| crystal | symmetry | system | theory | remark | result |
|---|---|---|---|---|---|
| GaP | F-43m | (110) cleavage, cleaved between atomic layers 1.93 Å apart, each surface terminated by both Ga and P | r²SCAN | - | surface broken bond density Db 9.5 per nm²; longitudinal modulus along the plane normal 175 GPa |
| AbC AcB-stacked antiparallel heterobilayer of PtSe2 on HfS2 | - | site letters run upward, cations lowercase and anions uppercase, layers constrained to equal in-plane lattice constants | HSE06 on r2SCAN+rVV10 geometries | not checked against measurements | computed band gap 1.08 eV |
| clean Mo(110) | - | reaction MoOF4 → MoOF3* + F*, in-plane cell area 1.12 nm² | rev-vdW-DF2//r2SCAN+rVV10 | not checked against measurements | reaction energy with the products still adsorbed and the surface annealed, referenced to the separated reactants -4.22 eV |
| gaseous ScI | - | name: scandium monoiodide | PBE0-D3(BJ)//ωB97X-D3(BJ) | the singlet is spin-contaminated, so the true gap may differ much; a ground state's spin is unsure | electronic energy of the singlet state with respect to the triplet state 0.13 eV |
| bare CoSi2(111) slab whose topmost trilayer is Si–Co–Si | - | O atom (bonded to 2 Si of the surface) of adsorbed atomic O, adsorbate coverage of 0.91 per nm² | RPBE ΔSCF on r2SCAN+rVV10 geometries | its lab check passed, but had no case like this; a bond of the surface opens | O 1s core-electron binding energy (CEBE) from EF on a scale anchored to one measured line 530.28 eV |
| carbon-bridged OSG (SiCOH) with bridging CH2:O = 1:3 (model Si32C16O48H32) | - | one CH4 molecule, at the diffusion bottleneck of one model cell, within a ring of 10 silicon, 3 carbon and 7 oxygen atoms, centred 1.65 Å from the nearest atom of the undistorted glass, with a closest contact of 1.86 Å between H and H | r2SCAN+rVV10 | the glass is a bond-switching model | length of the diffusive jump over the energy barrier 6.3 Å; max net atomic shift over the hop (glass atoms only) 0.7 Å; energy barrier for that single jump from its higher-energy side at coarser settings 0.83 eV; energy barrier for that single jump from its lower-energy side at coarser settings 1.68 eV |
| atomic P overlayer on the Al-Ni co-terminated (110) face of NiAl | - | slab cell with a surface area of 0.94 nm² | rev-vdW-DF2 | - | φ (coverage 1.1 nm⁻²) 5.02 eV; mean Bader charge per adsorbate at 1.1 per nm² -1.04 e; φ (coverage 4.3 nm⁻²) 5.43 eV; mean Bader charge per adsorbate at 4.3 per nm² -0.90 e; φ (coverage 6.4 nm⁻²) 5.54 eV; mean Bader charge per adsorbate at 6.4 per nm² -0.75 e |
| orthorhombic (Pca2_1) Hf0.5Zr0.5O2(111) ferroelectric capacitor with Ru(0001) electrodes at zero bias | - | 6 cation planes thick, ordered alloy, hcp Ru strained to fit the film, abrupt single-domain model, polarization counted from cubic fluorite, with 1/2 O removed and 1/2 N added for each outermost cation at its top interface, polarized toward the top interface | PBEsol on r2SCAN+rVV10 geometries | not checked against measurements | Φn(top interface) − Φn(stoichiometric top interface) -0.35 eV |
| adsorbate-free monoclinic HfO2(001) surface | - | ordered monolayer of the amine C6H7N (R-NH2 → RNH2*, R = phenyl), 2-molecule cell, 3.79 molecules/nm² | r2SCAN+rVV10 on rev-vdW-DF2 geometries | this kind of calculation missed its lab check; such changes were mostly too negative | change in work function after coating, taken as the vacuum-level step with band bending neglected -1.82 eV |
| conversion of adsorbed CHCH2OH and adsorbed oxygen into adsorbed CCH2OH and adsorbed OH on Ru(0001) | - | - | optB88-vdW//rev-vdW-DF2 | not checked against measurements | reaction energy for separately adsorbed reactants and products 0.25 eV |
| pair of neutral B and Ba atoms in vacuum | - | energetically lowest electronic state obtained | scalar-relativistic r2SCAN | - | HOMO eigenvalue at an interatomic distance of 1 Å -3.68 eV; HOMO eigenvalue at an interatomic distance of 1.1 Å -3.53 eV; HOMO eigenvalue at an interatomic distance of 1.2 Å -3.43 eV; HOMO eigenvalue at an interatomic distance of 1.3 Å -3.32 eV; HOMO eigenvalue at an interatomic distance of 1.4 Å -3.79 eV; HOMO eigenvalue at an interatomic distance of 1.5 Å -3.68 eV |
| isolated Ag atom on unsupported graphene with a divacancy whose rim has 4 C sites occupied by O | - | - | RPBE on r2SCAN+rVV10 geometries | the same calculation in r2SCAN+rVV10 missed its lab check | binding energy at the most stable site, relative to the free atom (positive = bound) -0.31 eV; ETS − E_free atom for penetration through the sheet 2.58 eV; lowest-energy-site energy with respect to an adatom on the pristine monolayer 0.07 eV; energy change from an adatom on the pristine sheet to the transition state for crossing the sheet 2.34 eV |
| CuCl2(001) surface | - | top Cu atom (originally bonded to 4 Cl) carrying 2 Br (the surface has 2 Cl fewer), 1.67 nm² slab cell | r2SCAN+rVV10 | a lower magnetic state may exist | q_Bader(Cu) 0.93 e; total Bader charge on the ligands -0.78 e; Δz of the Cu atom (positive outward) 0.07 Å; shortest Cu-surface bond distance, d_min 2.27 Å; number of remaining Cu–surface bonds 2 |
| gaseous IrH(CH2CHCH2)(NH2)(CO)3 | - | - | ωB97X-D3(BJ) | - | permanent electric dipole moment (μ) 1.80 D |
| amorphous Si3N4 | - | reaction Si-N + H2 → Si-H + H-N of one molecule with one Si-N bond, at one 1.74 Å bond picked as typical, with the attacked Si bonded to 4 N, and the leaving N to 3 Si at angles of 109° and 130° to the bond, before the molecule comes | r2SCAN+rVV10 | a learned potential made the glass | atoms-in-molecules (AIM) charge on the Si undergoing attack 3.10 e; atoms-in-molecules (AIM) net charge of the leaving nitrogen -2.32 e |
| zinc-blende AlAs | F-43m | Ni interstitial (Ni(i)), electrically neutral, 1x10^20 defects/cc | r2SCAN + T-matrix and Boltzmann transport | this method missed its lab check | average phonon-defect scattering rate at 0.5 THz 0.016 ns⁻¹; average phonon-defect scattering rate at 1 THz 0.37 ns⁻¹; average phonon-defect scattering rate at 1.5 THz 3.7 ns⁻¹; average phonon-defect scattering rate at 2 THz 51 ns⁻¹; average phonon-defect scattering rate at 3 THz 74 ns⁻¹; average phonon-defect scattering rate at 4 THz 77 ns⁻¹ |
| step in which adsorbed MoBr4 and adsorbed SiCl3 react to give adsorbed MoBr3 and adsorbed SiBrCl3 on Si-terminated Mo3Si(110) | - | - | harmonic transition-state theory on optB88-vdW//rev-vdW-DF2 | the same calculation in rev-vdW-DF2 missed its lab check on barriers; an adsorbed state has a lower form, perhaps behind a barrier; a lower minimum than the products' lies just after the saddle | log10(k_rev/s⁻¹) at 300 °C, per site at unit coverages 11.1 |
| gas-phase reaction Hf(N(CH3)2)3Cp → Hf(N(CH3)2)2(CH3N)Cp + CH3 | - | - | a collision-limit estimate on r2SCAN-D4//PBE0-D3(BJ) with Lindemann falloff | not checked against measurements | log10 of an upper bound on the rate constant in s⁻¹ at 300 °C, in 100 Pa of N2 -7.0 |
| adsorbed BHOC(CF3)(CHC(CF3)(O)) on Ir(211) | - | - | rev-vdW-DF2 | - | max. C-C bond length (adsorbate) 1.53 Å; length of the longest C-F bond within the adsorbed species 1.37 Å |
| TaNiB2 | Pnma | relaxed using the r2SCAN functional, b the shortest axis and c the longest | r2SCAN + SOC | - | Fermi velocity averaged over the Fermi surface 4.21 ×10⁵ m/s |
| rhodium (211) surface with adsorbed CN | - | slab cell with a surface area of 1.07 nm² | rev-vdW-DF2 | the surface itself rearranges; may be far too high, as forms that rebuild the surface were set aside | φ (coverage 12.2 nm⁻²) 8.65 eV; mean Bader charge per adsorbate at 12.2 per nm² -0.42 e |
| amorphous phase of In-Ga-Zn-O with 1:2:1 cation stoichiometry | - | H atom (neighbours In at 1.86 Å (which has 4 O), Zn at 1.87 Å (3 O), Ga at 2.19 Å (3 O); nearest O at 2.68 and 2.73 Å) at an O vacancy holding one H (charge 0; as H on metal; the missing O was bonded to 2 In and 1 Ga; nearest metals Zn at 1.7 Å, Ga at 1.9 Å, In at 2.4 Å, In at 2.5 Å and In at 3.8 Å) | HSE06 on r2SCAN geometries | not checked against measurements; a learned potential made the glass; it may ionize in a larger cell; this form is never the stable one in HSE06 | ¹H isotropic hyperfine parameter a 35 MHz; A_min(¹H) (hyperfine principal value of smallest magnitude) 22.2 MHz; principal value of A(¹H) with the second-largest magnitude 23.1 MHz; ¹H hyperfine interaction along the principal axis of strongest coupling 59.7 MHz |
| dissociation step BN(a) → B(a) + N(a) on Ni2Si(100) (δ phase, Ni termination, b < a < c) | - | - | RPBE//rev-vdW-DF2 | not checked against measurements | reaction energy for separately adsorbed reactants and products 1.18 eV |
| brookite GeO2 | - | stress σ = 0 | HSE06 on r2SCAN+rVV10 geometries | the same calculation in r2SCAN+rVV10 missed its lab check; the brookite cell's phonons weren't tested | relative phase energy E − E(rutile) 173.1 meV per formula unit |
| the gas-phase reaction SiCl3OC(CH3)(CHC(CH3)(O)) → CH3CCC(CH3)O + SiCl3OH | - | - | r2SCAN+rVV10//PBE0-D3(BJ) | the same calculation in ωB97M-V missed its lab check on main-group barriers | activation enthalpy ΔH‡ at 298 K, one step 305.4 kJ/mol |
| bare TiN(100) following chlorine adsorption, 16.8 × 10¹⁴ cm⁻² Cl added | - | removal of one surface atom as TiCl3(g), 0.71 nm² slab cell | rev-vdW-DF2//r2SCAN+rVV10 | not checked against measurements; a rebuilt layer, which a real surface needn't reach; an upper bound; the slab may be too thin | lowest-energy removal cost among the sites examined, any ligands taken off the surface 1.95 eV |
| clean W(110) | - | Mo(CO)6 adsorbed on a full inhibitor layer of benzenethiol (bound by PhSH → C6H5* + S* + ½ H2; 2.0 per nm²), in-plane cell area 1.48 nm² | r2SCAN+rVV10 | not checked against measurements | molecular adsorption energy (negative if bound) -0.61 eV |
| gaseous Mn(MeCp)(CO)2⁺ | - | quartet, cation of: dicarbonyl(methylcyclopentadienyl)manganese | ωB97X-D3(BJ) | - | Hirshfeld partial charge on manganese 0.28 e; net Hirshfeld charge on the C₅H₄Me ligand 0.35 e; Hirshfeld charge on each CO ligand 0.19 e; Hirshfeld spin population ρ_spin(Mn) 2.90; Hirshfeld spin population of the methylcyclopentadienyl group 0.02; net spin population on each carbon monoxide ligand by Hirshfeld partitioning 0.04 |
| the gas-phase abstraction Ni(EtCp)2 + H → Ni(cyclo[C(CHCH3)CHCHCHCH])(EtCp) + H2 | - | - | transition-state theory with Eckart tunneling on ωB97M-V//ωB97X-D3(BJ) | not checked against measurements | decadic logarithm of the fraction of reactive collisions in the infinite-pressure limit at 100 °C -11.2; decadic logarithm of the fraction of reactive collisions in the infinite-pressure limit at 200 °C -9.5; decadic logarithm of the fraction of reactive collisions in the infinite-pressure limit at 300 °C -8.4; decadic logarithm of the fraction of reactive collisions in the infinite-pressure limit at 400 °C -7.5 |
| 4H-SiC | P63mc | Be on Si's site, on the hexagonal site of Si, net spin 1 μB at charge -1 and 0 μB at charge -2 | r²SCAN | such barriers missed their lab check, and real ones can be far lower | classical barrier to electron trapping by the defect in charge state -1, from configuration-coordinate curves 0.47 eV |
| an isolated pair of neutral Ti and Hf atoms | - | lowest electronic state found, spin-unrestricted | scalar-relativistic Hartree-Fock | unlike r2SCAN's | difference between the numbers of majority- and minority-spin electrons at 0.8 Å 0.00; difference between the numbers of majority- and minority-spin electrons at 1.3 Å 2; difference between the numbers of majority- and minority-spin electrons at 1.4 Å 2; difference between the numbers of majority- and minority-spin electrons at 1.5 Å 2; difference between the numbers of majority- and minority-spin electrons at 1.6 Å 2; difference between the numbers of majority- and minority-spin electrons at 2 Å 6 |
| In-substituted m-phase ZrO2 (P21/c) with an In cation fraction of 6.25% and a compensating O-vacancy fraction of 1.56% | - | zero pressure, one Zr30In2O63 SQS | DFT-LDA | not checked against measurements | ⟨ε∞⟩ 5.24 |